PBE gives the (001) surface of C54 TiSi2 (Fddd) (8.5 Å film) (remark: doubtful: it includes the strain energy of another functional's geometry) a surface energy σ of 1.90 J/m².
optB88-vdW gives the (11-20) surface of LiScS2 (R-3m) (3.7 Å film) a calculated bandgap energy of 2.87 eV.
vdW-DF-cx gives In3Ga2As5 (Cm) a calculated energy gap between occupied and unoccupied states of 0.000 eV.
PBEsol gives LaYCl6 (P-6) (remark: doubtful: the cell and its end members may not have kept one structure) a ΔE_mix vs. P63/m LaCl3 and P63/m YCl3 of 11.16 meV per atom.